Calculated properties

Q: What does ωB97X-D3(BJ) give for gaseous MgCl(NiPr2)⁺ (doublet, cation of: chloro(diisopropylamido)magnesium)?
A: The Mg-Cl distance is 2.138 Å, the Mg-N distance is 2.025 Å and the Cl-Mg-N angle is 173 degrees.